Compound; Space group; Theory; Remark; Configurational energy (C2 ordering taken as zero) [meV per atom]
Mg2Sn2PAs3; Amm2; PBEsol+D3(BJ); doubtful: it includes the strain energy of another functional's geometry; 64.87